DFT (r2SCAN) run on PdAu2Be3 (space group Cmcm) finished: magnetic moment = 0.00 Bohr magnetons per atom
r2SCAN+rVV10 run on MgCd2Sb6 (space group I4_122), (323) surface finished: surface energy = 0.57 J m-2
DFT (r2SCAN) run on Sr2HfO4 (space group P4_2/ncm) (remark: without LO-TO splitting) finished: highest-frequency Γ mode without LO–TO splitting = 822 1/cm
hybrid DFT (HSE06) run on La3CBr6 (space group P-1) finished: theoretical smallest valence-to-conduction band separation at the same k-point = 1.17 eV
DD-RSH-CAM with spin-orbit coupling run on La4Sc3AlO12 (space group P-1) finished: theoretical energy by which the lowest direct gap exceeds the band gap with the DD-RSH-CAM functional = 0.00 eV
hybrid DFT (HSE06) run on Al2SbAs (space group P-4m2) finished: theoretical bandgap energy = 1.33 eV
r2SCAN+rVV10 run on PbPt2Te3 (space group P-3m1) finished: atomic volume = 25.9 A^3/atom
AMSET (on r2SCAN's bands) run on ordered Hg0.8Zn0.2Br2 (space group R-3m), wavelength: 355, thickness: 2000, diameter: 50, bias: 3, gap: HSE06, bands: semilocal finished: electron drift mobility in the photodiode = 27.8 cm2/V·s, photodiode hole mobility μh = 4.4 cm2/V·s
DFT (r2SCAN) run on Mg6Cu2Zn (space group Immm) finished: magnetic moment = 0.00 Bohr magnetons per atom
ensemble Monte Carlo (on r2SCAN's valleys corrected by HSE06) run on Li2CaSe2 (space group P-3m1), bands: hse06, direction: fastest, kelvin: 300, field: 100, length: 50 finished: v_drift (electrons, F = 100 kV/cm) = 0.48 10⁷ cm/s, average electron energy at 100 kV/cm = 0.046 eV, average electron velocity over the first 50 nm at 100 kV/cm = 0.47 10⁷ cm/s, μe along the field (Monte Carlo) = 56 cm2/V·s
DFT (r2SCAN) run on Pt5SbSe3 (space group P21) finished: magnetic moment = 0.00 Bohr magnetons per atom
r2SCAN+rVV10 run on GaSbS (space group Pbam) finished: incompressibility = 23 GPa